First-principles data

[a mean-field microkinetic model on optB88-vdW//rev-vdW-DF2 (worse than guessing on published processes)] thermal-mode ALD Ru on Ru(101̄5) (precursor: Ru(Me-amd)2(CO)₂, co-reactant: N₂H₄), doses: 10 Pa for 2 s then 100 Pa for 10 s, with 5 s purges, Me-amd: N,N'-dimethylacetamidinate (remark: this model missed its lab check; every site acts as a step edge in the model; the precursor already loosens a ligand as it lands; the model has no sink for the precursor's carbon, so any that stays limits growth; no growth of Ru; that may be false, as this functional puts deposition too far uphill): net number of Ru atoms deposited per unit area per cycle at 100 °C = 0.14 atoms/nm²